First-principles data

Within r²SCAN shifted to the HSE06 gap with spin–orbit coupling, Bi3 O7 P1 in C2/m is found to have a static refractive index n(0) of 2.23, a high-frequency dielectric constant of 4.97, an index of refraction at 589 nm of 2.32, a Δn (long-wavelength limit) of 0.087, a birefringence at 589 nm of 0.093 and an Abbe value of 17. Within r²SCAN shifted to the HSE06 gap with spin–orbit coupling, AgBiP2O7 in P21/c is found to have a static refractive index n(0) of 1.85, a high-frequency dielectric constant of 3.42, an index of refraction at 589 nm of 1.89, a Δn (long-wavelength limit) of 0.022, a birefringence at 589 nm of 0.024 and an Abbe value of 33. Within r²SCAN shifted to the HSE06 gap, BaCdP4O12 in P21/c is found to have a static refractive index n(0) of 1.61, a high-frequency dielectric constant of 2.59, an index of refraction at 589 nm of 1.62, a Δn (long-wavelength limit) of 0.007, a birefringence at 589 nm of 0.007 and an Abbe value of 76. Within r²SCAN shifted to the HSE06 gap, F8 Hg2 Pu1 in C2 is found to have a static refractive index n(0) of 1.68, a high-frequency dielectric constant of 2.83, an index of refraction at 589 nm of 1.71, a Δn (long-wavelength limit) of 0.028, a birefringence at 589 nm of 0.031 and an Abbe value of 36. Within r²SCAN+rVV10 shifted to the HSE06 gap, RbAgLaBr5 in C2/c is found to have a static refractive index n(0) of 1.81, a high-frequency dielectric constant of 3.29, an index of refraction at 589 nm of 1.86, a Δn (long-wavelength limit) of 0.033, a birefringence at 589 nm of 0.039 and an Abbe value of 25. Within r²SCAN shifted to the HSE06 gap, B3 Be3 F4 Li1 O9 Sr3 in R3m is found to have a static refractive index n(0) of 1.57, a high-frequency dielectric constant of 2.46, an index of refraction at 589 nm of 1.58, a Δn (long-wavelength limit) of 0.041, a birefringence at 589 nm of 0.042 and an Abbe value of 81. Within r²SCAN shifted to the HSE06 gap, Au1 Co1 S2 in R-3m is found to have a static refractive index n(0) of 3.24, a high-frequency dielectric constant of 10.5, an index of refraction at 589 nm of 3.67, a Δn (long-wavelength limit) of 0.117, a birefringence at 589 nm of 0.126 and a direct absorption onset at α = 1 μm⁻¹ of 2.70 eV. Within r²SCAN shifted to the HSE06 gap, Na2 Ni2 Pa1 S4 in C2/m is found to have a static refractive index n(0) of 3.37, a high-frequency dielectric constant of 11.4, an index of refraction at 589 nm of 3.07, a Δn (long-wavelength limit) of 1.166, a birefringence at 589 nm of 0.676 and a direct absorption onset at α = 1 μm⁻¹ of 0.90 eV.